DFT results

PBE+D3(BJ) predicts that BiCa$_{3}$P (Pmm2, No. 25) has a density of states within about 0.2 eV of the Fermi level of 0.360 states/eV per atom.
rigid-ion Morse (force field) gives MgO$_{4}$Zn$_{3}$ (P3m1, No. 156) (+0.8% uniaxial strain along [1-100]) a volume of 11.7 Å³ per atom.
r²SCAN predicts that a free-standing 2D crystal of Cl$_{3}$Ti (on the lattice of AlCl3) has an electron affinity of 5.13 eV.
GGA-PBEsol gives CuMg$_{3}$O$_{4}$ (Cm, No. 8) a mean distance from the Cu site to its 5 nearest neighbours of 2.041 Å.